- MgHf2O5 (space group Cmcm), F on O's site, site 8f at 0 0.05 0.11: r2SCAN with HSE06 band edges unpaired electrons (charge +1) 0.00, unpaired electrons (charge 0) 1, unpaired electrons (charge -1) 0.00